Calculated properties

Ni2Pt7 (P-31m) / r²SCAN / magnetic moment: 0.00 μ_B/atom
CsPtGe (Cmce) / r²SCAN / ρ: 6.74 g/cm3 / energy above the lowest-energy combination of other phases: -28 meV per atom / cohesive energy: 3.88 eV atom⁻¹ / Fermi-level density of states: 0.27 per eV per atom